Calculated properties

4H diamond (carbon) in P6_3/mmc, No. 194, -0.8% uniaxial strain parallel to [0001] / DFT-PBEsol / energy relative to the unstrained cell: 1.522 meV/atom / uniaxial stress, positive in tension: -10.48 GPa